[PET-MAD-S 1.6 (machine-learned potential)] face-centered cubic hafnium: polycrystalline longitudinal elastic wave velocity v_l = 2.929 km/s, transverse elastic wave velocity in the polycrystal = 1.449 km/s, Debye temperature from elastic constants = 171.6 K [experiment: Hf (P63/mmc): longitudinal speed of sound = 3671 m/s; Hf (hcp, P63/mmc): transverse speed of sound = 2000 m/s; Hf (hex, P63/mmc): Debye temperature = 252 K]